{"compound": "cubic aluminium", "space_group": "Fm-3m, No. 225", "system": "substitutional-interstitial Cu-H pair (Cu on the Al site), supercell with 108 lattice sites", "method": "r2SCAN", "remark": "not checked against measurements", "maximum binding energy among the configurations examined (attraction positive) [eV]": 0.070}
{"compound": "lone gold atom on a free-standing one-layer 1T-PtSe2 membrane with one missing Se atom in the top face", "method": "r2SCAN+rVV10", "remark": "this method missed its lab check", "E_ads at the most favorable site, referenced to the isolated atom, positive for binding [eV]": 3.63, "transition-state energy for penetration relative to the free atom [eV]": -1.06, "E_f at the lowest-energy site (μ_Au = bulk Au) [eV]": 0.19, "energy at the through-sheet saddle point with respect to bulk gold [eV]": 2.75, "energy at the global minimum site vs. adatom on the pristine sheet [eV]": -2.09, "saddle-point energy for permeation through the sheet, relative to an adatom on the pristine sheet [eV]": 0.47}
{"compound": "cubic iridium", "space_group": "Fm-3m, No. 225", "system": "substitutional-interstitial Ti-N pair (Ti on the Ir site), 3.22 Å pair in a 108-site cell, 2 host atoms common to both first shells, N–Ir coordination number 4", "method": "r2SCAN", "remark": "not checked against measurements", "pair binding energy (positive when binding is favorable) [eV]": -0.016}
{"compound": "isolated Au atom on free-standing monolayer 1H-MoS2 with one Nb-for-Mo substitution", "method": "rev-vdW-DF2 on r2SCAN+rVV10 geometries", "remark": "the same calculation in r2SCAN+rVV10 missed its lab check", "E_ads at the most favorable site, referenced to the isolated atom, positive for binding [eV]": 1.72, "transition-state energy for penetration relative to the free atom [eV]": 4.41, "energy at the global minimum site vs. adatom on the pristine sheet [eV]": -0.83, "saddle-point energy for permeation through the sheet, relative to an adatom on the pristine sheet [eV]": 5.30}
{"compound": "single sulfur atom on a perfect, unsupported monolayer of hexagonal BN", "method": "HSE06-D3(BJ) on r2SCAN+rVV10 geometries", "remark": "barely checked against measurements", "binding energy E_b at the lowest-energy site (with respect to the isolated atom, positive for binding) [eV]": 0.78}
{"compound": "one iron atom on an unsupported 1T-ZrS2 monolayer with two sulfur vacancies, one on each side, at the closest possible distance", "method": "rev-vdW-DF2 on r2SCAN+rVV10 geometries", "remark": "the same calculation in r2SCAN+rVV10 missed its lab check; the empty opening is metastable", "E_ads at the most favorable site, referenced to the isolated atom, positive for binding [eV]": 4.16, "transition-state energy for penetration relative to the free atom [eV]": -2.98, "energy at the global minimum site vs. adatom on the pristine sheet [eV]": 0.08, "saddle-point energy for permeation through the sheet, relative to an adatom on the pristine sheet [eV]": 1.25}
{"compound": "Nb atom adsorbed on free-standing graphene containing a divacancy with 4 N-for-C substitutions around its edge", "method": "r2SCAN+rVV10", "remark": "this method missed its lab check", "E_ads at the most favorable site, referenced to the isolated atom, positive for binding [eV]": 7.97, "transition-state energy for penetration relative to the free atom [eV]": -7.10, "E_f at the lowest-energy site (μ_Nb = bulk Nb) [eV]": -1.21, "energy at the through-sheet saddle point with respect to bulk niobium [eV]": -0.34, "energy at the global minimum site vs. adatom on the pristine sheet [eV]": -6.73, "saddle-point energy for permeation through the sheet, relative to an adatom on the pristine sheet [eV]": -5.86}
{"compound": "one Sr atom on free-standing monolayer 1H-MoS2 with one S vacancy in the upper face", "method": "rev-vdW-DF2 on r2SCAN+rVV10 geometries", "remark": "the same calculation in r2SCAN+rVV10 missed its lab check", "E_ads at the most favorable site, referenced to the isolated atom, positive for binding [eV]": 3.69, "energy at the global minimum site vs. adatom on the pristine sheet [eV]": -2.50}